Calculated properties

HSE06 on r²SCAN+rVV10 geometries gives Nd-doped polar orthorhombic HfO2 (Pca2₁) with Nd on 18.8% of cation sites and charge-compensating vacancies on 4.69% of O sites (stress-free, one quasi-random Hf26Nd6O61 cell, uniform polarization reversal through the tetragonal structure) (remark: not checked against measurements; the polar phase is strongly distorted; the tetragonal structure is distorted; the reversed state isn't stable) an energy barrier to the tetragonal phase of 31.8 meV per formula unit.
CCSD(T)//PBE0-D3(BJ) predicts that the gas-phase reaction PI3 → PI2 + I has an enthalpy of bond dissociation at 298 K of 177.0 kJ mol⁻¹.
PBEsol on HSE06 geometries gives an N dangling bond (backed by two Si) with S in place of the N (charge 0; 2.1 Å into the amorphous SiO2 from the interface; nearest its centre are S at 0.0 Å, Si at 2.1 Å and Si at 2.1 Å) in a stack of N-incorporated SiO2 on Si(001) (remark: atoms' shifts narrowly missed their lab check; one small model of the interface) a defect-induced initial-state ΔEB(Si 2p) for one atom at a distance of 3.5 Å from the defect center of 0.06 eV and a defect-induced initial-state ΔEB(Si 2p) for one atom at a distance of 3.6 Å from the defect center of -0.06 eV.
r²SCAN-D4//ωB97X-D3(BJ) predicts that dissociative electron attachment to gas-phase AsOI yielding AsI⁻ + O (remark: not checked against measurements) has a thermochemical threshold at 0 K of 3.61 eV.
PBEsol predicts that Pd-Si divacancy in orthorhombic PdSi (palladium monosilicide) (space group Pnma) (remark: the same calculation in r2SCAN missed its lab check on diffusion in compounds; a lower path may exist) has an Em (∥ a) of 0.84 eV, a diffusion activation energy Q along the a axis, defect formation plus migration, stoichiometric composition at 300 °C of 2.62 eV, a b-axis migration barrier of 0.76 eV, a total diffusion barrier along the b axis including defect formation, at stoichiometry and 300 °C of 2.55 eV, a migration energy Em (∥ c) of 0.84 eV and a defect formation energy plus migration barrier along the c axis, stoichiometric crystal at 300 °C of 2.62 eV.
ωB97M-V//ωB97X-D3(BJ) predicts that the gas-phase ion-pair formation e⁻ + PH2(SiH3) → PH(SiH3)⁺ (rearranged) + H⁻ + e⁻ (remark: not checked against measurements) has a thermochemical threshold at 0 K of 10.35 eV.
rev-vdW-DF2 gives one O atom filling a single Al vacancy in the top atomic layer of the Al-terminated (100) facet of NiAl (O relaxes off the site) (remark: this method missed its lab check on pure metals; the clean slab may be magnetic; metastable, as the impurity lies over 1 eV lower away from the site) a substitution energy of O for Al (O referenced to gas-phase H2O minus H2, Al to solid Al) of 1.02 eV.
CCSD(T)//PBE0-D3(BJ) predicts that the gas-phase reaction GaH2F → GaH2 + F (remark: not checked against measurements) has an enthalpy of bond dissociation at 298 K of 555.6 kJ mol⁻¹.
optB88-vdW//r²SCAN+rVV10 gives (ethylcyclopentadienyl)(pyrrolyl)ruthenium adsorbed on amorphous HfO2 with 6.7 OH per 100 Å² of surface (1.19 nm² cell) (remark: not checked against measurements; one patch of a glass that a learned potential made) a molecular adsorption energy (negative if bound) of -1.96 eV.
vdW-DF2 predicts that hexafluoroacetylacetone (enol) adsorbed on Ru(0001), with a full layer of H in fcc hollows (coverage 0.99 per nm², intact) (remark: not checked against measurements) has an E_slab+ads − E_slab − E_ads,free of -0.53 eV.
PBEsol on rescaled r²SCAN geometries predicts that a free-standing 0.9 nm thick (010) film of orthorhombic TiSi2 (titanium disilicide) (space group Cmcm) (6 atomic layers, both faces Si-terminated and cut 1.99 Å above the next Ti layer) (remark: not checked against measurements) has an energy per atom relative to the bulk crystal at 0 K (excess atoms referenced to diamond-structure Si) of 0.349 eV/atom and a 0 K surface excess energy per nominal area with a diamond-cubic silicon reservoir for off-stoichiometric atoms of 1.80 J/m2.
r²SCAN ΔSCF on r²SCAN+rVV10 geometries gives a Cl atom (bonded to O and Zn of the surface) of reacted Cl2 (split into Cl (on Zn) and Cl (on O and Zn)) on bare amorphous InGaZnO4 (coverage 0.86 per nm²) (remark: not checked against measurements; one small patch, and a learned potential made the glass; other products may be lower) a ΔBE_initial(Cl 2p3/2) vs Cl bonded to Cl in gas-phase Cl2 of 1.53 eV.
r²SCAN with a full core hole predicts that an O atom (neighbours Ga at 1.85 Å (which has 4 O), Ga at 1.85 Å (4 O), In at 2.15 Å (5 O)) in amorphous In-Ga-Zn-O (In:Ga:Zn = 2:2:1) (defect-free, quenched sample 4, 1 eV broadening, energy scale calibrated to ZnO's measured peak) (remark: not checked against measurements; a learned potential made the glass) has an O K-edge absorption cross section at the 1st of 4 peaks of 1.05 Mb, a maximum cross-section σ_max of O K-edge absorption peak 2 of 4 of 0.92 Mb, an oxygen K-edge X-ray absorption cross section at peak 3 of 4 of 0.72 Mb and a σ_abs at the 4th of 4 O K-edge maxima of 0.43 Mb.
DD-PBE0 on HSE06 geometries gives substitutional Al adjacent to substitutional N (Al_Si–N_Si) in diamond cubic silicon (space group Fd-3m) (charge -1, spin 1/2, about Cs symmetry, nucleus: Si with 4 Si at 2.35 to 2.36 Å, 3.77 Å from the atom with the most spin) (remark: the isotropic part lacks core polarization) an isotropic HFCC of ²⁹Si of -29.5 MHz and a b(²⁹Si) (A∥ = a + 2b) of -3.34 MHz.
DD-PBE0 gives a-InGaZnO (In:Ga:Zn = 1:3:6) with one O atom replaced by Cl (at an O site originally bonded to Ga at 1.84 Å, Zn at 1.99 Å, Zn at 2.01 Å, Zn at 2.07 Å) (remark: a learned potential made the glass; not checked against measurements; one site in one model) a reaction energy for filling the oxygen vacancy with ½Cl2 (charge state 0 → +1, Fermi level at the CBM, negative if favorable) of -1.68 eV and a reaction energy for filling the oxygen vacancy with ½Cl2 (charge state +2 → +1, Fermi level at the CBM, negative if favorable) of -2.72 eV.
HSE06 on r²SCAN geometries predicts that an O atom (bonded to 2 In and 1 Zn; to 3 In and 1 Zn without the defect; 2.64 Å from the defect) at interstitial H (charge -1; as H on metal; nearest metals In at 1.8 Å, In at 1.9 Å, Zn at 2.9 Å, In at 3.0 Å and Zn at 3.4 Å) in amorphous In-Zn oxide (In:Zn = 2:1) (remark: such values missed their lab check; a learned potential made the glass; usually not the lowest form at this charge) has a ¹⁷O quadrupole coupling C_Q (eQV_zz/h) of -2.40 MHz.
ωB97M-V/SMD//B3LYP-D4 with no outer waters predicts that the aqueous species Co(H2PO4)(H2O)5⁺ (octahedral, quartet, ligand bound by 1 phosphoryl O, protonated at phosphoryl O ×2; ligand, in any protonation state: phosphate) has a Wiberg bond order from Co to the ligand's phosphoryl O of 0.19, a lowest Co–H2O bond order (Wiberg) of 0.15 and a WBI_max(Co–OH₂) of 0.16.
RPBE//rev-vdW-DF2 gives the reaction TiCp2* → Ti(cyclo[CCHCHCHCH])(Cp)* + H* on N/Ti-terminated TiN(100) (remark: this method puts whole depositions too far uphill) a ΔEr (each adsorbed species calculated separately) of 0.14 eV.
PBEsol (partly with r²SCAN force constants) + T-matrix and Boltzmann transport gives P on Ga's site in zinc-blende GaAs (space group F-43m) (charge +2, no free-carrier scattering, 1e20 defects/cm³) (remark: the same calculation in r2SCAN missed its lab check on dopants that give free carriers; the defect's scattering is probably a little low) a lattice thermal conductivity at 300 K with a boundary scattering length of 20 nm of 5.04 W/m·K, a lattice thermal conductivity at 300 K with a boundary scattering length of 100 nm of 10.4 W/m·K and a lattice thermal conductivity at 300 K with a boundary scattering length of 1000 nm of 19.6 W/m·K.
scalar-relativistic r²SCAN predicts that an isolated pair of neutral H and Bi atoms (lowest electronic state found, positive if the Bi end is positive) has a dipole moment μ at an interatomic distance of 0.7 Å of -0.89 D, a dipole moment μ at an interatomic distance of 0.8 Å of -1.13 D, a dipole moment μ at an interatomic distance of 0.9 Å of -1.21 D, a dipole moment μ at an interatomic distance of 1 Å of -1.15 D, a dipole moment μ at an interatomic distance of 1.1 Å of -1.00 D and a dipole moment μ at an interatomic distance of 1.2 Å of -0.79 D.
PBEsol gives (Zn, Zr)-codoped w-GaN with Zn on 12.5% and Zr on 12.5% of cation sites (stress-free, one quasi-random Ga36Zn6Zr6N48 cell) (remark: the same calculation in r2SCAN+rVV10 missed its lab check) an ε∞,⊥ of 6.50 and an ε∞,∥ of 6.79.
PBEsol predicts that rutile TiO2 ((101) film strained 25% of the way to the lattice of RuO2, space group P21/c) (remark: not checked against measurements; its symmetry isn't settled) has a strain energy E_strain relative to the zero-stress cell of 1.1 meV per formula unit, a mean in-plane stress σ∥ (tension positive) of -1.3 GPa, an in-plane epitaxial strain applied through basal lattice constant a (positive for tension) of -0.69 % and an in-plane misfit strain from the c lattice constant (tensile positive) of 1.31 %.
r²SCAN ΔSCF on r²SCAN+rVV10 geometries gives a C atom (in C4F3; bonded to 2 C, and to 3 W of the surface) of reacted hexafluorobutadiene (split into 3 × F (on W) and C4F3 (on W)) on bare W(110) (coverage 0.88 per nm²) (remark: not checked against measurements; other products may be lower) a core-level C 1s binding-energy shift (relative to C bonded to 2 C and F in gaseous C4F6, after adding the adsorbate-free surface's work function) of -5.13 eV, an initial-state part of the C 1s shift (relative to C bonded to 2 C and F in gaseous C4F6, after adding the adsorbate-free surface's work function) of -1.40 eV and a final-state (screening) part of the C 1s shift (relative to C bonded to 2 C and F in gaseous C4F6, after adding the adsorbate-free surface's work function) of -3.73 eV.
optB88-vdW//rev-vdW-DF2 gives RhH(PF3)4 on Rh(111) (remark: the same calculation in rev-vdW-DF2 missed its lab check on binding energies; an adsorbed state has a lower form, perhaps behind a barrier) a Gibbs adsorption energy within the harmonic approximation at 200 °C and 10 Pa of 0.23 eV, a Gibbs adsorption energy within the harmonic approximation at 300 °C and 10 Pa of 0.55 eV and a Gibbs adsorption energy within the harmonic approximation at 400 °C and 10 Pa of 0.86 eV.